Ta<sub>2</sub>Al<sub>3</sub>C<sub>4</sub> in #194, uniaxially strained by -1% along [1-100] by PET-MAD-S 1.6 (machine-learned potential) → volume 11 Å³ per atom